Simulation summary

[PBE] HfSTe, atomically thin sheet, in-plane εxx = εyy = +1.2%: lowest q = 0 optical phonon frequency ν_opt (minus sign if imaginary) = 86.43 cm^-1
[PBEsol] AlB2-type niobium diboride, biaxial ε∥ = +2.4%, (0001) plane: lowest q = 0 optical phonon frequency ν_opt (minus sign if imaginary) = 415.3 cm^-1
[MACE-MPA-0 (machine-learned potential)] Al2MoTi (Pmmm): lowest q = 0 optical phonon frequency ν_opt (minus sign if imaginary) = 85.96 cm^-1
[r2SCAN] Al2CaSi2 (P-3m1), biaxial ε∥ = +2%, (0001) plane: lowest q = 0 optical phonon frequency ν_opt (minus sign if imaginary) = 119.4 cm^-1
[CHGNet 0.3.0 (machine-learned potential)] AlBNAs (R3m), biaxial ε∥ = -1.5%, (0001) plane: lowest q = 0 optical phonon frequency ν_opt (minus sign if imaginary) = 126.1 cm^-1
[PBEsol] SnSi2Ge3 (I-4m2), +1% biaxial strain in the (001) plane: lowest q = 0 optical phonon frequency ν_opt (minus sign if imaginary) = 59.81 cm^-1
[r2SCAN] SnTiSe4, atomically thin sheet: lowest q = 0 optical phonon frequency ν_opt (minus sign if imaginary) = 34.11 cm^-1
[PET-MAD-S 1.6 (machine-learned potential)] VTaTiSi6 (P2): lowest q = 0 optical phonon frequency ν_opt (minus sign if imaginary) = 146.7 cm^-1
[PBEsol] cubic strontium titanate (Pm-3m): lowest q = 0 optical phonon frequency ν_opt (minus sign if imaginary) = -72.32 cm^-1
[PET-OMat-S (machine-learned potential)] HgPb3Se4 (R-3m): lowest q = 0 optical phonon frequency ν_opt (minus sign if imaginary) = 16.58 cm^-1
[PET-MAD-S 1.6 (machine-learned potential)] NbGa3 (I4/mmm): lowest q = 0 optical phonon frequency ν_opt (minus sign if imaginary) = 92.76 cm^-1
[SevenNet-0 (machine-learned potential)] Ni6ZrHfB (P4mm): lowest q = 0 optical phonon frequency ν_opt (minus sign if imaginary) = 74.99 cm^-1
[SevenNet-0+D3(BJ) (machine-learned potential)] 3R-gallium selenide: lowest q = 0 optical phonon frequency ν_opt (minus sign if imaginary) = 40.28 cm^-1
[rev-vdW-DF2] LiSbO2 (P4mm), +1.6% uniaxial strain along [110], other dimensions held: lowest q = 0 optical phonon frequency ν_opt (minus sign if imaginary) = 236.9 cm^-1
[PET-MAD-S 1.6 (machine-learned potential)] C11b molybdenum digermanide, biaxial ε∥ = -1%, (001) plane: lowest q = 0 optical phonon frequency ν_opt (minus sign if imaginary) = 189.5 cm^-1
[SevenNet-l3i5 (machine-learned potential)] GaScO3 (R32), biaxial ε∥ = +1.2%, (0001) plane: lowest q = 0 optical phonon frequency ν_opt (minus sign if imaginary) = 151.4 cm^-1
[MACE-MPA-0 (machine-learned potential)] Li2BiNbO6 (R-3): lowest q = 0 optical phonon frequency ν_opt (minus sign if imaginary) = 118.5 cm^-1
[PBEsol] α-cristobalite-like carbon dioxide: lowest q = 0 optical phonon frequency ν_opt (minus sign if imaginary) = 159.3 cm^-1, mean clamped-ion dielectric constant = 3.309, direction-averaged n(0) = 1.819, birefringence (ne − no) = 0.004 [measured: CO2 (solid, Pa-3): refractive index 1.41 (at 589 nm)]
[GFN1-xTB (tight binding)] Ga5InP6 (Cm): lowest q = 0 optical phonon frequency ν_opt (minus sign if imaginary) = 52.53 cm^-1
[PET-OMat-S (machine-learned potential)] MoZr2HfN4 (C2/m): lowest q = 0 optical phonon frequency ν_opt (minus sign if imaginary) = -44.94 cm^-1
[r2SCAN] γ′-trinickel aluminide (Pm-3m): lowest q = 0 optical phonon frequency ν_opt (minus sign if imaginary) = 219.1 cm^-1
[MACE-MPA-0 (machine-learned potential)] Al4Ga (I4/mmm): lowest q = 0 optical phonon frequency ν_opt (minus sign if imaginary) = 66.42 cm^-1
[PET-OMat-S (machine-learned potential)] Al2In3P5 (R3m): lowest q = 0 optical phonon frequency ν_opt (minus sign if imaginary) = 42.11 cm^-1
[PET-MAD-S 1.6 (machine-learned potential)] ZnMgNa2As2 (P-4m2), biaxial ε∥ = +1%, (001) plane: lowest q = 0 optical phonon frequency ν_opt (minus sign if imaginary) = 99.91 cm^-1